crystal	space group	system	method	calculated E_gap [eV]
Ba2MgIn3	Cm, monoclinic	-0.75% biaxial strain in the (001) plane	HSE06	0.00